Compound, Symmetry, System, Method, Remark, Result
GeSi4, R3m, "neutral Si vacancy (site 5 of 8), 30-atom cell, Si-rich", GGA-PBE, doubtful: it includes the strain energy of another functional's geometry, formation energy E_f 3.36 eV
ordered Mg0.75Zn0.25GeO3, C2, -, GGA-PBE, -, V/N 11.4 Å3/atom
MgZr3, -, "(111) film, about 10 Å thick, with Sn for the outermost Mg", GGA-PBEsol, -, mean nearest-neighbour (NN) spacing 3.035 Å; z_max − z_min of the atomic positions 7.970 Å; first-neighbor distance from a substitutional site to the film's host atoms 3.136 Å
Al2WHf3C2, P3m1, "neutral point defect W(i), 32 atoms per supercell, pure elements as reference", GGA-PBEsol, -, formation energy E_f 2.20 eV
anti-rutile dititanium nitride, -, "(100) surface, 5.0 Å thick film", GGA-PBE, -, mean nearest-neighbour (NN) spacing 2.021 Å; film thickness (nucleus to nucleus) 3.742 Å; minimum nearest-neighbour distance 1.978 Å
YSc2N3, Immm, "(010) surface, 4.6 Å film", SevenNet-0 (machine-learned potential), -, surface formation energy 1.03 J/m^2
yttrium dialuminide, Fd-3m, "neutral point defect V(Al), calculated in a cell of 24 atoms", r²SCAN, -, DOS near EF (about ±0.4 eV) 0.559 states/eV per atom
TeSe5, P1, -, PET-OMAD-S+D3(BJ) (machine-learned potential), -, V/N 23.5 Å3/atom
InBPAs, P3m1, -, vdW-DF-C09, -, DOS near EF (about ±0.2 eV) 0.062 states/eV per atom
Ni3Si, Pm-3m, "(111) surface, 6.1 Å film", GGA-PBE, -, mean nearest-neighbour (NN) spacing 2.453 Å; film thickness (nucleus to nucleus) 4.000 Å; minimum nearest-neighbour distance 2.453 Å
ordered PbSe0.8Te0.2, C2/m, "(100) surface, 18.9 Å thick film", HSE06@PBE, -, ionization potential (IP) 4.75 eV
Nb4TaZrN6, Cm, -, PET-MAD-S 1.6 (machine-learned potential), -, bulk modulus B 252 GPa
WMoN2, P63/mmc, "C substituting for N, 1 in 16", r2SCAN+SOC, -, DOS near EF (about ±0.4 eV) 0.361 states/eV per atom
Al4InGaSe6, -, sheet, PBE+D3(BJ), doubtful, ionization potential (IP) 5.53 eV
B27 titanium monosilicide, -, "(001) surface, 9.9 Å thick film", GGA-PBE, -, WF 4.08 eV
TlScS2, P63/mmc, "(11-20) surface, 5.7 Å thick film", r²SCAN, -, ionization potential (IP) 4.60 eV
Ge3Sb6SeS2Te9, -, sheet, HSE, doubtful: it includes the strain energy of another functional's geometry, alloy formation energy referenced to the corresponding GeSb2SeTe3 and GeSb2STe3 sheets 2.104 meV atom⁻¹
KH, Fm-3m, "(001) surface, 22.4 Å film", HSE, "doubtful: the cell, or its vacuum, may be too small for this result", E_vac − E_CBM 0.77 eV
Al, Fm-3m, "Sn substituting for Al, 1 in 27", r²SCAN, -, DOS near EF (about ±0.4 eV) 0.419 states/eV per atom
Sn2PbCd3S6, Pm, -, GGA-PBE, -, "ρ 5.732 g/cm³; mean nearest-neighbour (NN) spacing 2.738 Å; a-axis lattice constant 7.040 Å; b lattice parameter 4.040 Å; c 9.923 Å; ∠(a, c) of the conventional cell 90.13 deg"
Zr5CN4, I4/mmm, "(110) surface, 4.6 Å thick film", LDA, -, calculated energy band gap 0.00 eV
Al3In3P4As2, Cm, "neutral point defect Al(In) (next to 4 P), calculated in a cell of 36 atoms", PBE0@PBE, -, calculated largest energy gap near the Fermi level 3.007 eV; calculated energy gap between occupied and unoccupied states 3.007 eV
Si6GeC5, P31m, "neutral point defect V(Si) (site 1 of 3), calculated in a cell of 36 atoms", GGA-PBE, -, mean outward relaxation of the nearest neighbours around the defect 0.051 Å; maximum atomic displacement in the host lattice 1.794 Å
wurtzite zinc telluride, -, "point defect As(Te), 1/18 substitution", GGA-PBEsol, -, a-axis lattice constant 4.247 Å; c 6.997 Å; average distance from the dopant site to its 4 nearest neighbors 2.398 Å; per-atom volume change ΔV/V0 -1.503 %